rev-vdW-DF2 gives CH3CH2CH adsorbate on RuAl(100), Al-terminated a shortest interfacial C–Al bond, adsorbate C to surface Al of 2.04 angstrom, a maximum C-H bond length within the adsorbate of 1.12 angstrom and a length of the longest C-C bond within the adsorbed species of 1.53 angstrom.